Simulation summary

PET-MAD-S 1.6 (machine-learned potential) run on orthorhombic TiRu3P2 (space group Pmc21), neutral Ru-on-P antisite (next to 8 Ru and 1 Ti), 24-atom supercell, referenced to the pure elements finished: E_f = 3.53 eV
r2SCAN+rVV10 run on monoclinic MgGa5 (space group C2/m), neutral interstitial B, supercell of 36 atoms, under magnesium-rich conditions finished: E_f = 1.29 eV